Simulation summary

## AgC4PN4F2 (Pbcm, #57)
DFT-r2SCAN results
hole effective mass along the c axis: 18 m0

## AgTaP2O8 (C2/m, #12)
DFT-r2SCAN results
hole effective mass mh* at 2° from the (001) normal: 6.7 m0
mh at 2° to [100]: 11 m0
hole effective mass along the b axis: 19 m0

## Ca3GeO4Cl2 (Pnma, #62)
DFT-r2SCAN results
hole effective mass along the b axis: 1.5 m0
hole effective mass along the c axis: 2.9 m0
hole effective mass along the a axis: 4.3 m0

## WO2F2 (Cmcm)
r2SCAN+rVV10 results
hole effective mass along the a axis: 1.1 m0
hole effective mass along the b axis: 1.2 m0

## C12H16ClN3O2S (P-1, #2)
r2SCAN+rVV10 results
hole effective mass mh* at 20° from the (001) normal: 1.3 m0
hole mass along an axis tilted 24° from [1−10]: 4.8 m0
hole effective mass at 17° from the normal to the bc plane: 12 m0

## RuAs4 (P-1, #2)
DFT-r2SCAN results
hole mass along an axis tilted 9° from [1−11]: 0.34 m0
hole mass along an axis tilted 11° from [111]: 0.85 m0
hole mass along an axis tilted 18° from [10−1]: 2.2 m0

## MgAs2S4 (C2/m, #12)
r2SCAN+rVV10 results
hole effective mass at 21 degrees from the crystallographic c direction: 0.42 m0
hole effective mass along the b axis: 0.75 m0
hole mass along an axis tilted 14° from [101]: 2.5 m0

## SrBa2O3 (P-3m1, #164)
DFT-r2SCAN results
mh (∥ ab): 1.9 m0
hole effective mass along the c axis: 3.4 m0